{"formula": "low-density a-InGaZnO4 model with ρ = 5.53 g·cm⁻³", "case": "O atom (bonded to 2 In and 1 Ga at 1.81 to 2.17 Å), quenched structure 6, no defects", "xc": "DFT (r2SCAN)", "remark": "such values missed their lab check; a learned potential made the glass", "quadrupole coupling C_Q of ¹⁷O [MHz]": 4.88, "field-gradient asymmetry η": 0.31}
{"formula": "amorphous indium gallium zinc oxide with an atomic ratio of In:Ga:Zn = 4:2:3", "case": "O atom (bonded to 1 In, 2 Ga and 1 Zn; 3.94 Å from the defect) at interstitial H (charge +1; as a hydroxyl; nearest metals In at 2.7 Å, Ga at 2.7 Å, In at 2.8 Å, In at 2.8 Å and Ga at 3.2 Å)", "xc": "LAK on r2SCAN geometries", "remark": "such values missed their lab check; a learned potential made the glass", "quadrupole coupling C_Q of ¹⁷O [MHz]": 3.16}
{"formula": "amorphous indium gallium zinc oxide with an atomic ratio of In:Ga:Zn = 2:1:3", "case": "O atom (bonded to 3 In; to 3 In and 1 Zn without the defect; 3.38 Å from the defect) at interstitial H (charge -1; as a hydroxyl; nearest metals Zn at 2.5 Å, Zn at 2.5 Å, Zn at 2.6 Å, In at 2.7 Å and In at 2.7 Å)", "xc": "LAK on r2SCAN geometries", "remark": "such values missed their lab check; a learned potential made the glass; metals trap two of the electrons, and in HSE06 such forms are almost never as stable as charge +1; includes a lasting rearrangement of the glass", "quadrupole coupling C_Q of ¹⁷O [MHz]": 3.72}
{"formula": "amorphous indium gallium zinc oxide with an atomic ratio of In:Ga:Zn = 1:3:2", "case": "O atom (bonded to 2 Ga and 1 Zn; 3.48 Å from the defect) at an O vacancy holding two H (charge 0; as two H on metals; the missing O was bonded to 2 Ga and 1 Zn; nearest metals Ga at 1.7 Å, Zn at 2.0 Å, Ga at 2.0 Å, Ga at 3.1 Å and In at 3.4 Å)", "xc": "HSE06 on r2SCAN geometries", "remark": "such values missed their lab check; a learned potential made the glass", "quadrupole coupling C_Q of ¹⁷O [MHz]": 6.07}
{"formula": "amorphous Ga-Zn oxide (Ga:Zn = 1:1)", "case": "O atom (bonded to 2 Ga and 1 Zn; 3.05 Å from the defect) at an O vacancy (charge 0; the missing O was bonded to 1 Ga and 3 Zn; nearest metals Zn at 1.5 Å, Ga at 1.7 Å, Zn at 1.8 Å, Zn at 2.5 Å and Ga at 3.3 Å)", "xc": "LAK on r2SCAN geometries", "remark": "such values missed their lab check; a learned potential made the glass", "quadrupole coupling C_Q of ¹⁷O [MHz]": 5.36}
{"formula": "In-Ga-O in the amorphous phase (In:Ga at. ratio 1:1)", "case": "O atom (bonded to 2 In and 1 Ga; 2.94 Å from the defect) at interstitial H (charge -1; as H on metal; nearest metals Ga at 1.6 Å, Ga at 2.5 Å, Ga at 2.5 Å, In at 2.9 Å and Ga at 3.2 Å)", "xc": "HSE06 on r2SCAN geometries", "remark": "such values missed their lab check; a learned potential made the glass; usually not the lowest form at this charge", "quadrupole coupling C_Q of ¹⁷O [MHz]": 5.18}
{"formula": "Ga-Zn-O in the amorphous phase (Ga:Zn at. ratio 5:1)", "case": "O atom (bonded to 3 Ga at 1.87 to 1.89 Å), quenched structure 1, no defects", "xc": "r2SCAN with semicore states", "remark": "such values missed their lab check; a learned potential made the glass", "quadrupole coupling C_Q of ¹⁷O [MHz]": 6.34}
{"formula": "amorphous indium gallium zinc oxide with an atomic ratio of In:Ga:Zn = 3:1:2", "case": "O atom (bonded to 3 In and 1 Ga; 3.62 Å from the defect) at an O vacancy holding one H (charge +1; as H on metal; the missing O was bonded to 3 In; nearest metals In at 2.0 Å, In at 2.3 Å, In at 2.5 Å, Zn at 3.6 Å and In at 3.7 Å)", "xc": "HSE06 on r2SCAN geometries", "remark": "such values missed their lab check; a learned potential made the glass", "quadrupole coupling C_Q of ¹⁷O [MHz]": 3.27}
{"formula": "amorphous In-Ga-Zn oxide (In:Ga:Zn = 2:1:1)", "case": "O atom (bonded to 2 In and 2 Zn at 2.05 to 2.23 Å), defect-free, quenched sample 1", "xc": "LAK on r2SCAN geometries", "remark": "such values missed their lab check; a learned potential made the glass", "quadrupole coupling C_Q of ¹⁷O [MHz]": -2.16}
{"formula": "In-Zn-O in the amorphous phase (In:Zn at. ratio 5:1)", "case": "O atom (bonded to 3 In at 2.08 to 2.17 Å), quenched structure 1, no defects", "xc": "DFT (r2SCAN)", "remark": "such values missed their lab check; a learned potential made the glass", "quadrupole coupling C_Q of ¹⁷O [MHz]": 3.61, "field-gradient asymmetry η": 0.77}
{"formula": "In-Ga-O in the amorphous phase (In:Ga at. ratio 1:2)", "case": "O atom (bonded to 1 In and 3 Ga; 3.04 Å from the defect) at an O vacancy (charge 0; the missing O was bonded to 1 In and 3 Ga; nearest metals In at 1.8 Å, Ga at 1.9 Å, Ga at 2.3 Å, Ga at 2.3 Å and Ga at 3.2 Å)", "xc": "HSE06 on r2SCAN geometries", "remark": "such values missed their lab check; a learned potential made the glass", "quadrupole coupling C_Q of ¹⁷O [MHz]": -1.34}